Simulation summary

orthorhombic Na$_4$AgAlTe$_4$(110) slab in Pbca, orthorhombic by r2SCAN+rVV10 -> surface energy 0.34 J/m2
hexagonal ordered Hf$_{0.5}$Zr$_{0.5}$Be$_2$(10$\bar{1}$3) slab in P6/mmm, hexagonal by GGA-PBEsol -> surface energy 2.36 J/m2